First-principles data

crystal, space group, functional, theoretical smallest direct gap [eV]
Mg2Cd2ZnSe5, Imm2, PBEsol, 1.288